| Crystal | Symmetry | Functional | Result |
|---|---|---|---|
| Rb3Mg2CdCl9 | P-3m1 | r²SCAN+rVV10 | in-plane (ab) hole effective mass 1.9 m_0; hole eff. mass (c direction) 2.0 m_0 |
| Tl2ZnCl2F2 | C2/m | r²SCAN+rVV10 | hole mass 3° off the a-axis 0.80 m_0; hole eff. mass (3° from ab-plane normal) 1.6 m_0; b-axis hole mass m_h,b 3.2 m_0 |
| CrSiF6·4H2O | P21/c | r²SCAN+U+rVV10 | hole eff. mass (15° from ab-plane normal) 27 m_0 |
| La6Ge3Se14 | P3 | r²SCAN+rVV10 | in-plane (ab) hole effective mass 2.7 m_0; hole eff. mass (c direction) 1.3 m_0 |